Q: What does DFT (r2SCAN) give for SrCa19 (P4/mmm, No. 123) (remark: metallic, and in good metals electrons carry most of the heat)?
A: The K/G is 1.96, the longitudinal elastic wave velocity (vl) is 4.27 km s⁻¹, the transverse sound velocity is 2.35 km s⁻¹, the average elastic wave velocity vm is 2.62 km s⁻¹, the Debye characteristic temperature is 222 K and the minimum phonon thermal conductivity is 0.40 W/mK.

Task: estimate the r²SCAN+rVV10 result for C5H12Br3Cu2N (P-1).
Answer: mh* at 4° from [1−10] 6.6 mₑ and mh* at 11° from [110] 23 mₑ

Q: What does r²SCAN+rVV10 give for K3DyY2Se6 (C2/m, No. 12)?
A: The hole effective mass along the a axis is 0.51 mₑ, the hole effective mass along b is 0.51 mₑ and the effective hole mass along the ab-plane normal is 3.0 mₑ.

Task: estimate the DFT (r2SCAN) result for BaCuAl (Pnma, No. 62).
Answer: plasma frequency 1.73 eV, √⟨v_F²⟩ 3.82 ×10⁵ m/s, electrical resistivity times electron MFP 73.5 ×10⁻¹⁶ Ω m², plasma frequency along the direction where it is lowest 1.61 eV, ħω_p (max) 1.81 eV and product of resistivity and electron mean free path along the most favourable axis 69.3 ×10⁻¹⁶ Ω m²